First-principles data

formula  symmetry  theory  remark  result
triclinic Mo2O2BrCl7  P1  HSE06+D3(BJ)  doubtful  hole effective mass m_h* harmonically averaged over directions 6.387 m₀
Mg2Cd4ZnS7  R3m  DFT (r2SCAN)  -  computed energy band gap 1.98 eV